{"compound": "NiCu2Si", "space_group": "I-4m2, no. 119", "system": "(100) facet, 5.4 Å thick", "method": "HSE06", "remark": "doubtful: it includes the strain energy of another functional's geometry", "γ_surf [J/m²]": 1.62}
{"compound": "Sc8InS4", "space_group": "I4/m, no. 87", "system": "(101) facet, 6.9 Å thick", "method": "r2SCAN", "γ_surf [J/m²]": 1.30}